| formula | symmetry | theory | heat of formation [eV per atom] |
|---|---|---|---|
| K2TiSeS2 | C2/c | r2SCAN+rVV10 | -1.51 |
| N₁₃Nb₁₂ | P6₃/m | r²SCAN | -1.27 |
| CsAgZrS3 | P21/m | r2SCAN+rVV10 | -1.41 |
| Ce₂Ge₄O₁₆PbTh | P1 | r²SCAN | -2.44 |
| AlGeSe | R-3m | HSE06+D3 | -0.55 |
| Sb₃SrTh₅ | Pm | r2SCAN+rVV10 | -0.63 |
| Li₈Na₂O₅ | P4/nmm | r²SCAN | -1.85 |
| Hf₂In₂N₂Sc | R-3m | r²SCAN | -1.23 |